At the VASP (RPBE) level, platinum on the (111) face of rhodium (temperature 160 °C, pressure 100 Pa) (remark: counted from water less hydrogen) shows a ΔE(O*) of 1.97 eV.